Simulation summary

Calculations on the (V_Al–Y_Al) defect complex in α-Al2O3 (space group R-3c) (charge -3, atom: Al with 6 O at 1.79 to 2.00 Å, 2.5 Å from the defect) with HSE06 ΔSCF on r2SCAN geometries (remark: such values missed their lab check, which had only other elements) yield an Al 2p core-level binding energy shift from the defect-free crystal of -1.63 eV.